compound  space group  theory  splitting of the top two valence bands [eV]
CsRbHfF6  P-31c  r²SCAN  0.00
rhombohedral CdPtF$_6$  R$\bar{3}$  r²SCAN  0.00
Ge2SiSe6  C2/c  r2SCAN+rVV10  0.22
monoclinic Na$_2$ErYSe$_4$  P2/m  r2SCAN+rVV10  0.00